Calculated properties

## HfZrN (100) [Pmn2_1, no. 31], 8.2 Å film
DFT (LDA) results
density of states within about 0.2 eV of the Fermi level: 0.782 states/eV per atom

## AuO2, (001) film, about 7 Å thick, with Cu for the outermost Au
DFT-PBEsol results
density of states within about 0.2 eV of the Fermi level: 1.764 states/eV per atom

## PtCoO2 delafossite (11-20), 5.6 Å film
r2SCAN+rVV10 results
density of states within about 0.2 eV of the Fermi level: 0.369 states/eV per atom

## CaLaCu4Ge4 (010) [C2/m, no. 12], 8.4 Å film
optB88-vdW results
density of states within about 0.2 eV of the Fermi level: 0.441 states/eV per atom

## Pb3Si5 [R3m], (11-20) surface, 6.4 Å film
DFT (LDA) results
density of states within about 0.2 eV of the Fermi level: 0.192 states/eV per atom

## RhCo2Pt3 (101) [P4/mmm, no. 123], 10.6 Å film
DFT (LDA) results
density of states within about 0.2 eV of the Fermi level: 1.563 states/eV per atom
spin polarisation near the Fermi level: -25.65 %
largest spin moment on one atom: 2.002 μB

## CaBi2 (001) [Cmcm, no. 63], 6.8 Å film
rSCAN results
density of states within about 0.2 eV of the Fermi level: 0.891 states/eV per atom

## hexagonal Ni3Sn (0001), 8.4 Å film
DFT-r2SCAN results
remark: doubtful
density of states within about 0.2 eV of the Fermi level: 0.871 states/eV per atom

## SbSe3 (100) [P4/mmm, no. 123], 5.8 Å film
DFT-r2SCAN results
remark: doubtful
density of states within about 0.2 eV of the Fermi level: 0.426 states/eV per atom

## LaScSi (100) [I4/mmm, no. 139], 4.3 Å film
DFT-PBE results
density of states within about 0.2 eV of the Fermi level: 1.267 states/eV per atom

## TiSe [Pnma], (001) surface, 12.3 Å film
DFT-PBEsol results
density of states within about 0.2 eV of the Fermi level: 1.113 states/eV per atom

## MnP-type palladium monosilicide [Pnma, no. 62]
PW91 results
density of states within about 0.2 eV of the Fermi level: 0.288 states/eV per atom